β-Si3N4(0001) functionalized with NH2 at 6.0/nm² and NH at 6.0/nm², band of the symmetric C-H stretch of CH2 bonded to C and Si (mixed with the symmetric C-H stretch of CH3 bonded to O; one mode per cell) at the reacting site after the step N-H* + Si(nPr)(OMe)3 → N-Si(nPr)(OMe)2* + MeOH, cell area 1.5 nm² by r²SCAN+rVV10 (remark: not checked against measurements; the product may have lower forms) → infrared intensity (per cell, field normal to the surface) 3.2 km/mol
hafnium dioxide (Pca2_1, orthorhombic), Zr–Zr complex (Zr_Hf–Zr_Hf), charge -1, spin 1/2, about C1 symmetry, nucleus: Zr with 7 O at 2.08 to 2.40 Å, part of the defect, 3.23 Å from the atom with the most spin by PBEsol on HSE06 geometries (remark: the electron may be partly the host's own) → net spin on the atom (in its Voronoi cell) 0.258 electrons
wurtzite GaN (P63mc), Cd on Ga's site, charge 0, spin 1/2, about Cs symmetry, nucleus: N with 3 Ga at 1.90 to 1.92 Å and 1 Cd at 2.14 Å, 3.56 Å from the atom with the most spin, mean of 2 alike by PBEsol on HSE06 geometries → isotropic ¹⁴N hyperfine coupling a 1.18 MHz, axial ¹⁴N hyperfine coupling b (A∥ = a + 2b) 2.58 MHz, quadrupole coupling eQVzz/h of ¹⁴N -0.82 MHz, net spin on the atom (in its Voronoi cell) 0.050 electrons
the reaction HCN* → CH* + N* on Al/Ru-terminated RuAl(110) by harmonic transition-state theory on r²SCAN+rVV10//rev-vdW-DF2 (remark: the same calculation in rev-vdW-DF2 missed its lab check on barriers; the slab's lower magnetic state isn't used) → log10 of the forward rate constant in s⁻¹ (200 °C) -2.1, log10 of the forward rate constant in s⁻¹ (300 °C) 0.5, log10 of the forward rate constant in s⁻¹ (400 °C) 2.4, log10 of the backward rate constant in s⁻¹ (300 °C, per site at unit coverages) -4.5, log10 of the reaction probability per collision from the gas (300 °C) 0.0
Ti(CH3)2Cp2 adsorbed on Si-terminated C54-TiSi2(111) precovered with 8.8 Cl per nm², surface cell area 1.82 nm² by rev-vdW-DF2 (remark: this method missed its lab check on clean surfaces; the surface itself rearranges; the layer rearranges into a lower form than its reference; may include a further rebuilding of the surface) → adsorption energy (negative if bound) -0.78 eV
gaseous CHBrI, name: bromoiodomethyl radical by G0W0@ωB97X-D3(BJ)//ωB97X-D3(BJ) (remark: not checked against measurements) → binding energy of occupied level 13 (counted from the highest, with levels of like energy grouped) 22.8 eV, binding energy of occupied level 14 (counted from the highest, with levels of like energy grouped) 26.1 eV
gaseous Mg(OMe), name: methoxomagnesium by binary-encounter-Bethe (BEB) theory on Hartree-Fock orbitals with an ωB97M-V threshold (remark: this method missed its lab check) → peak total electron-impact ionization cross section 7.70 Å²
beryllium-doped 4H-SiC (P6_3mc) containing 1.3×10²¹ cm⁻³ of substitutional Be_C (2.78% of that sublattice), periodic array of neutral dopants, site beside 4 Si (quasi-cubic), at the undoped r2SCAN lattice, a competing form, moved to the site beside 4 Si (hexagonal), site symmetry 3m by r2SCAN (remark: not checked against measurements) → energy relative to the preferred form with site symmetry 3m 0.02 eV, mean nearest-neighbor distance of Be 2.039 Å, shortest nearest-neighbor distance of Be 1.988 Å, longest nearest-neighbor distance of Be 2.056 Å, displacement of Be from the lattice site 0.07 Å, magnetic moment per dopant 2 μB
C vacancy (V_C) near the SiO2/4H-SiC(11-20) interface, 6.9 Å into the 4H-SiC from interface 1, at a site bonded to 4 Si, Fermi level at the VBM of 4H-SiC, against graphite by HISS (remark: one site in one model; not checked against measurements) → formation energy (charge +2) 1.39 eV, formation energy (charge +1) 3.31 eV, formation energy (charge 0) 5.30 eV, formation energy (charge -1) 8.52 eV, formation energy (charge -2) 11.56 eV
the reaction cyclo[CCH2CH2CHCCHCH2CH]* → cyclo[CCHCH2CHCCHCH2CH]* + H* on Pt(111) by harmonic transition-state theory on RPBE//rev-vdW-DF2 → log10 of the forward rate constant in s⁻¹ (200 °C) 4.4, log10 of the forward rate constant in s⁻¹ (300 °C) 5.9, log10 of the forward rate constant in s⁻¹ (400 °C) 7.0, log10 of the backward rate constant in s⁻¹ (300 °C, per site at unit coverages) 5.4
Σ3 (112)[1-10] symmetric tilt grain-boundary diffusion of the substitutional P–vacancy pair, vacancy on Ni sites, in CsCl-type NiAl by RPBE (remark: not checked against measurements; a path might leave an antisite behind; may depend on the cell's width; a lower path may exist) → migration barrier (along [1-10]) 2.33 eV, migration barrier in the easiest direction minus the bulk's 0.51 eV, migration barrier in the easiest direction minus the bulk's, plus the segregation energy -0.54 eV
phosphorus substituted on a Si site at the CSL interface between C54-type TiSi2(001) and bcc Ta(110), one impurity atom per 1.18 nm², supercell of 6:15 surface unit cells, 10.7° in-plane rotation, 1.6% and 0.2% strain applied to tantalum, indexed with a < b < c by PBEsol (remark: not checked against measurements; an idealized interface, with no sites tried inside the Ta) → segregation energy from a substitutional site in bulk TiSi2 (negative if bound) (most stable site) -0.14 eV